We ran r²SCAN on InAl3P2As2 (space group Cm) and found that its formation energy from the elements is -0.60 eV/atom.
We ran HISS+SOC on Bi<sub>3</sub>GaO<sub>6</sub> (space group P2<sub>1</sub>/c) (remark: doubtful) and found that its hole conductivity effective mass (directional harmonic mean) is 2.209 m_e.
We ran HSE on iridium-site nickel in Ca<sub>4</sub>Ir (space group I4<sub>1</sub>/amd) (1-in-6 replacement) and found that its substitutional energy is 1.10 eV.
We ran HSE06+D3(BJ) on SnZrS<sub>2</sub>Se<sub>2</sub> (space group P-1) (remark: doubtful) and found that its calculated band-gap energy is 0.26 eV.